compound	symmetry	theory	V/N [Å³ per atom]
Pr3BiTe2	Cmmm	r2SCAN+rVV10	33.3
ScMnGe	P-62m	r²SCAN	17.3
Cu2SiS3	P2_1/c	r²SCAN	18.4
GaAlCl4	P2_1/c	HSE06	30.6